Computed values

- BiBr6KRb2 (space group I4/m, No. 87): r2SCAN+rVV10 energy of formation -1.53 eV/atom
- MoCrCo2B6 (space group Amm2): GGA-PBE energy of formation -0.37 eV/atom